Computed values

BaB₆ [Pm3̄m, No. 221] by r2SCAN => magnetic moment 0.00 μB per atom
HgZnO2 [P-4m2] by r²SCAN with spin-orbit coupling => inversion energy by r2SCAN (negative if inverted) -0.75 eV
TiLiKO₃ [C2/c, No. 15] by HSE06 => calculated least direct gap 5.37 eV, density 3.12 g/cm³, energy above competing phases 2 meV/atom
NH₄Cl₅ [I4̄2m, No. 121] by optB86b-vdW => density 1.69 g/cm³, energy above competing phases 82 meV/atom
SnScK [F4̄3m, No. 216], temperature: 300, grain: 50 by Boltzmann equation in PET-MAD, on a structure that the potential relaxed and DFT didn't => mean lattice thermal conductivity at 300 K by the Boltzmann equation in a learned potential 1.05 W/(m K), lattice thermal conductivity in its best direction at 300 K by the Boltzmann equation in a learned potential 1.05 W/(m K), lattice thermal conductivity in its worst direction at 300 K by the Boltzmann equation in a learned potential 1.05 W/(m K), ratio of the best direction's lattice thermal conductivity to the worst's at 300 K by the Boltzmann equation in a learned potential 1.00, mean lattice thermal conductivity with one isotope of each element at 300 K by the Boltzmann equation in a learned potential 1.06 W/(m K), mean width of the phonons, as a share of their frequency, at 300 K by the Boltzmann equation in a learned potential 7.9 %
Pd₂LuCa [P4/mmm, No. 123] by r²SCAN, from the optical spectrum => plasma energy of the free electrons 5.82 eV
SnNa₄Sb₃ [Fmm2, No. 42] by r²SCAN+rVV10 => magnetic moment 0.00 μB per atom
B2 LuAu [Pm-3m], compare: structure by RPBE against the same structure => energy in RPBE above the lower structure in its try's report 5 meV per atom
HgMg₂Ca₂ [I4/mmm, No. 139] by r2SCAN => magnetic moment 0.00 μB per atom
PtMn₃H [P4̄m2, No. 115] by r2SCAN => volume 12.0 Å³ per atom
SiBr2 [Pnma] by HSE06 => calculated band gap 2.51 eV
LaAgBi2 [P4/nmm] by anisotropic Eliashberg theory in r²SCAN => superconducting temperature by anisotropic Eliashberg theory in r2SCAN 0.6 K
NaTa(BO3)2 [P-31c], temperature: 300 by Boltzmann equation in r²SCAN => mean lattice thermal conductivity at 300 K by the Boltzmann equation in r2SCAN 5.24 W/(m K)
K3LiAu2P2 [C2/m] by r²SCAN+rVV10 => magnetic moment 0.00 μB per atom
ullmannite-type IrSbSe [P2₁3, No. 198] by r²SCAN, averaged at 300 K => mean hole mass 0.45 mₑ
gamma-PdCl2 [P21/c] by r²SCAN+rVV10 => density 4.53 g/cm³, energy above competing phases -124 meV/atom, cohesive energy 3.07 eV/atom; vs experiment: PdCl2 (phase not stated): density 4 g/cm³ (291 K), cohesive energy 2.83 eV per atom (heats of formation)